formula; space group; functional; remark; result
MnCsICl₂; R3̄m, no. 166; r2SCAN+U+rVV10; -; hole eff. mass (ab plane) 1.1 mₑ
RhSeF; P3m1; r2SCAN+rVV10 shifted to the HSE06 gap; -; "RI (long-wavelength limit) 2.92; high-frequency dielectric constant ε∞ 8.51; refractive index at 589 nm 3.28; Δn (long-wavelength limit) 0.732; birefringence (λ = 589 nm) 1.003; direct absorption edge (α = 1 μm⁻¹) 2.78 eV"
W2RuB2; Immm; DFT-r2SCAN; -; ΔHf -0.3 eV atom⁻¹
Zn₃Ag; P6₃/mmc, no. 194; DFT-r2SCAN; -; "unscreened intraband plasma energy 9.02 eV; lowest plasmon frequency 11.93 eV; −ε′/ε″ (633 nm) 0.05; solar absorptance αs (opaque) 23 %; luminous transmittance T_lum for a 10 nm thin film 14 %; width of the hyperbolic region 0.00 eV"
Pd2CuGe; Cmcm; DFT-r2SCAN; -; "unscreened intraband plasma energy 5.52 eV; lowest of the three principal unscreened plasma energies 5.37 eV; lowest plasmon frequency 14.75 eV; −ε′/ε″ (633 nm) 0.22; solar absorptance αs (opaque) 37 %; luminous transmittance T_lum for a 10 nm thin film 29 %"
Mo₁₃CaP₉; P6̄m2, no. 187; DFT-r2SCAN; -; "optical dielectric constant (real part, 633 nm) 3.5; imaginary part of the dielectric function at 633 nm 22"
AlZn₃Au₁₂; P4/mmm, no. 123; DFT-r2SCAN; -; mean atomic volume 17 Å³ per atom
Pd₄La₂CaGe₃; P4̄m2, no. 115; DFT-r2SCAN; -; "interband part of Im ε(ω) at a photon energy of 3 eV 10; interband part of Im ε(ω) at a photon energy of 5 eV 6.9"
C₁₄H₁₄O₇Zn; P2₁, no. 4; r2SCAN+rVV10; -; "avg. Bader charge (Zn) 1.41 e; avg. Bader charge (H) 0.23 e; avg. Bader charge (C) 0.29 e; avg. Bader charge (O) -1.25 e"
YNi2Zn; P63/mmc; DFT-r2SCAN; -; "Y-site Vzz -6.56 ×10²¹ V/m²; yttrium electric field gradient (EFG) asymmetry parameter 0.00; Ni-site Vzz 1.63 ×10²¹ V/m²; nickel electric field gradient (EFG) asymmetry parameter 0.00; modulus of the nickel nuclear quadrupole coupling e²Qq/h 6.39 MHz; max. NQR freq. (Ni) 3.19 MHz"
1T-MoS₂; -; r2SCAN+rVV10; -; "single-crystal elastic constant C11 191 GPa; single-crystal elastic constant C12 7.9 GPa; single-crystal elastic constant C13 28.0 GPa; single-crystal elastic constant C33 45.0 GPa; single-crystal elastic constant C44 18.1 GPa; single-crystal elastic constant C14 -8.7 GPa"
PaPr₂Rb₂Se₆; C2/m, no. 12; r2SCAN+rVV10; 4f levels left out; computed VBM–CBM gap 0.7 eV
Zn₂Zr₆Sc; C2/m, no. 12; DFT-r2SCAN; -; "Sc 3d orbital occupancy per atom 2.0; EF-referenced center of mass of the occupied Sc 3d partial DOS -1.28 eV; Zr 4d orbital occupancy per atom 3.2; EF-referenced center of mass of the occupied Zr 4d partial DOS -1.49 eV; Zn 3d orbital occupancy per atom 9.9; EF-referenced center of mass of the occupied Zn 3d partial DOS -7.34 eV"
BiCa₂H; P4/nmm, no. 129; r2SCAN shifted to the HSE06 gap; -; "RI (long-wavelength limit) 2.99; high-frequency dielectric constant ε∞ 8.95; refractive index at 589 nm 3.71; Δn (long-wavelength limit) 0.031; birefringence (λ = 589 nm) 0.195; direct absorption edge (α = 1 μm⁻¹) 1.95 eV"
ZnAg₂Ca₃; P4/mmm, no. 123; DFT-r2SCAN; -; ΔHf -0.3 eV atom⁻¹
GaCoNbLi; F4̄3m, no. 216; r2SCAN+SOC; -; "valence-band spin splitting 32 meV; SOC-induced conduction-band spin splitting 0.00 meV; SOC-induced spin-splitting parameter α (conduction band) 0.05 eV Å"